The (121) surface of AgCuZnSnTe4 in I-4 was studied in r2SCAN+rVV10, where its surface formation energy equals 0.48 J/m^2.

Within r2SCAN+rVV10, the (102) surface of Ag2HgGeSe4 in I-42m is found to have a surface formation energy of 0.41 J/m^2.

Within r2SCAN, a (100)-oriented AgPb2 surface in I4/mcm, tetragonal is found to have a surface formation energy of 0.51 J/m^2.

Within PBEsol, a (101)-oriented Pt3Sn2Sb4 surface in Pm, monoclinic is found to have a surface formation energy of 1.08 J/m^2.

a (510)-oriented Cu2ZnIn2S5 surface in C2221, orthorhombic was studied in r2SCAN+rVV10, where its surface formation energy equals 0.74 J/m^2.

a (11-20)-oriented LaNiZn surface in P-62m, hexagonal (spin-unpolarized) was studied in r2SCAN, where its surface formation energy equals 1.09 J/m^2.

Within PBEsol, a (11-1)-oriented Zr8CO3 surface in C2/m, monoclinic is found to have a surface formation energy of 1.77 J/m^2.

a (11-20)-oriented Mg2In2S5 surface in P3m1, trigonal was studied in r2SCAN+rVV10, where its surface formation energy equals 0.65 J/m^2.